Simulation summary

Within r²SCAN+rVV10, CuSH (P21) is found to have an electron mass within layers of 0.42 m_e, an electron density of states mass of 0.96 m_e, an effective density of conduction states at 300 K of 2.4e+19 per cm³, a distance to the next conduction band of 0.00 eV, a hole mass of 1.5 m_e and a hole mass within layers of 1.2 m_e.
Within r2SCAN meta-GGA, Ge5F12 (P21/c) is found to have an electron mass within layers of 1.8 m_e, an electron density of states mass of 5.1 m_e, an effective density of conduction states at 300 K of 2.9e+20 per cm³, a distance to the next conduction band of 0.00 eV, a hole mass of 4.7 m_e and a hole mass within layers of 6.8 m_e.